First-principles data

1. Hf2BaN3 (space group Immm, no. 71): DFT (r2SCAN) Ba-site V_zz 14.0 ×10²¹ V/m², EFG asymmetry parameter η at the Ba site 0.45, absolute value of the nuclear quadrupole coupling constant of barium 80.1 MHz, highest zero-field quadrupole resonance frequency of the Ba nuclei 41.3 MHz, Hf-site V_zz 6.42 ×10²¹ V/m², EFG asymmetry parameter η at the Hf site 0.17
2. Al2Au2AgLa (space group P-3m1, no. 164): DFT (r2SCAN) nearest-neighbour bond length d(Au–Al) 2.59 Å, nearest-neighbour bond length d(Ag–Al) 2.82 Å, nearest-neighbour bond length d(La–Au) 3.27 Å
3. InPd2RhSc4 (space group R-3m, no. 166): DFT (r2SCAN) unscreened Drude ħω_p 3.75 eV, smallest principal value of unscreened ħω_p 3.56 eV, energy of the lowest plasmon mode 12.35 eV, LSPR quality factor −ε′/ε″ (λ = 633 nm) 0.20, solar absorptance of an opaque sample 41 %, daylight transmission at 10 nm thickness 45 %
4. Y8Ge3AsS4 (space group R-3m, no. 166): DFT (r2SCAN) Ge-site V_zz 0.77 ×10²¹ V/m², EFG asymmetry parameter η at the Ge site 0.23, absolute value of the nuclear quadrupole coupling constant of germanium 3.65 MHz, highest zero-field quadrupole resonance frequency of the Ge nuclei 0.605 MHz, As-site V_zz 2.27 ×10²¹ V/m², EFG asymmetry parameter η at the As site 0.00
5. Ga2BiCaO6 (space group R3, no. 146): DFT (r2SCAN) elastic tensor component C15 -7.2 GPa
6. WNb6Ta (space group P4/mmm, no. 123): DFT (r2SCAN) interband contribution to ε_2 at 3 eV 20, interband contribution to ε_2 at 5 eV 24
7. Cr4Cu2CaBa4F28 (space group C2, no. 5): r2SCAN+U spacing between the uppermost valence band and the next one of like spin 0.01 eV, energy separation between the spin-up and spin-down valence-band maxima 0.94 eV
8. PtSi64 (space group P-43m, no. 215): r2SCAN shifted to the HSE06 gap direct absorption coefficient at 589 nm 3.1 per μm, ideal solar cell efficiency η (thickness L = 0.5 μm, direct absorption) 10.7 %